DFT results

Q: What does r2SCAN+U give for AcMn₂PaO₈ in I-4?
A: The VB1–VB2 splitting in the spin channel of the VBM is 0.06 eV.

Task: estimate the r²SCAN result for AuCrS2 in R3m.
Answer: VB1–VB2 splitting in the spin channel of the VBM 0.00 eV